Within r²SCAN, CoIrIn6 in No. 65 is found to have a shear modulus of 50 GPa and a Young modulus of 126 GPa.
Within r2SCAN+rVV10, KNaIr4Zn2Ge4 in No. 99 is found to have a shear modulus of 36 GPa and a Young modulus of 89 GPa.
Within PBEsol, RbLi11TaSb3S16 in P-1 is found to have a shear modulus of 9 GPa and a Young modulus of 25 GPa.
Within r²SCAN, LaCeN2 in No. 166 is found to have a shear modulus of 74 GPa and a Young modulus of 185 GPa.
IrAl3 in No. 194 was studied in r²SCAN, where its shear modulus equals 63 GPa and its Young modulus equals 169 GPa.
Within r²SCAN, Ba2NbVC2N2 in No. 51 is found to have a shear modulus of 40 GPa and a Young modulus of 107 GPa.
Within r2SCAN+rVV10, ordered InAs0.25P0.75 in No. 215 is found to have a shear modulus of 32 GPa and a Young modulus of 84 GPa.
LiHCO3 in No. 4 was studied in r2SCAN+rVV10, where its shear modulus equals 14 GPa and its Young modulus equals 38 GPa.
Within r²SCAN, MnFe2Co3 in No. 164 is found to have a shear modulus of 127 GPa and a Young modulus of 317 GPa.
Sc6Pd16Ge7 in Fm-3m was studied in r²SCAN, where its shear modulus equals 54 GPa and its Young modulus equals 143 GPa.
Within r²SCAN, LiCaYMg3N4 in No. 1 is found to have a shear modulus of 94 GPa and a Young modulus of 223 GPa.
Within r²SCAN, BaLa2V2O7 in No. 139 is found to have a shear modulus of 88 GPa and a Young modulus of 224 GPa.
Ba4AgSc2O7Br2 in No. 107 was studied in r2SCAN+rVV10, where its shear modulus equals 43 GPa and its Young modulus equals 107 GPa.
K18Ni10Sn11O40 in No. 1 was studied in r2SCAN+U, where its shear modulus equals 55 GPa and its Young modulus equals 140 GPa.
Mn3Pt5 in No. 65 was studied in r²SCAN, where its shear modulus equals 90 GPa and its Young modulus equals 235 GPa.
Within r²SCAN, PtZr8P4Se8 in No. 166 is found to have a shear modulus of 36 GPa and a Young modulus of 94 GPa.
Na2Nb2As2O in No. 139 was studied in PBEsol, where its shear modulus equals 45 GPa and its Young modulus equals 113 GPa.
Within r2SCAN+rVV10, Sr2MgF6 in I4/mmm is found to have a shear modulus of 38 GPa and a Young modulus of 98 GPa.
Within r²SCAN, La2YThN4 in No. 10 is found to have a shear modulus of 85 GPa and a Young modulus of 215 GPa.
TaW2B2 in No. 127 was studied in r²SCAN, where its shear modulus equals 192 GPa and its Young modulus equals 481 GPa.
Within r2SCAN+rVV10, ordered Ta0.5Nb0.5S2 in No. 187 is found to have a shear modulus of 32 GPa and a Young modulus of 81 GPa.
Within r2SCAN+rVV10, Ge9Se16F4 in P1 is found to have a shear modulus of 10 GPa and a Young modulus of 25 GPa.
Ba3SnS5 in No. 130 was studied in r2SCAN+rVV10, where its shear modulus equals 23 GPa and its Young modulus equals 58 GPa.
PdReN2 in No. 194 was studied in r²SCAN, where its shear modulus equals 139 GPa and its Young modulus equals 359 GPa.